First-principles data

[r²SCAN+rVV10] Cs₂AlBS₄ (space group Fddd): distance to the next valence band = 0.00 eV
[HSE06] Cu₃InTiSe₄ (space group P2₁/m): calculated band gap = 1.8 eV
[HSE06] C₁₀H₉Cl₂HgN₃ (space group P-1): calculated band gap = 3.5 eV
[r2SCAN] CaGa₂S₄ (space group Fddd): electrons per atom (filled shells, Ga 4s) = 0.9, band centre from the valence band top (filled shells, Ga 4s) = -7.15 eV, electrons per atom (filled shells, Ga 4p) = 1.7, electrons per atom (filled shells, S 3p) = 4.8, band centre from the valence band top (filled shells, S 3p) = -1.99 eV
[r²SCAN+U] Mn₂Am₃Sb₃O₁₄ (space group R-3m): hole mass (in the ab plane) = 2.9 m_e, hole mass (along c) = 45 m_e
[r2SCAN] CaMgF4 (space group Cmc21): distance to the next valence band = 0.00 eV
[r2SCAN] Y₂RuRhZn (space group Imm2): absorption of a small sphere in water (400 to 700 nm) = 14 μm²/μm³, absorption of a small sphere in water (700 to 1350 nm) = 5.5 μm²/μm³
[r2SCAN] SrZn₂Si₂ (space group P4/nmm): volume = 19 Å³ per atom